compound & symmetry & method & hole mass (harmonic mean over directions) [m_e] \\
\hline
monoclinic Li$_8$SrMgB$_4$O$_{12}$ & #10 & PBEsol & 5.425 \\